{"compound": "amorphous Ta2O5 surface at a coverage of 4.7 OH per nm²", "system": "Cl atom (in Cl3Si; bonded to Si; one of 3 alike) of reacted SiCl4 (split into Cl3Si (on O) and Cl (with no bond to the surface)), coverage 0.79 per nm²", "method": "r2SCAN+rVV10", "remark": "one small patch, and a learned potential made the glass; the surface is metastable, as it has a lower form; other products may be lower", "Cl-Si bond distance [Å]": 2.03, "z coordinate relative to the highest non-hydrogen atom of the slab without adsorbate [Å]": -0.7}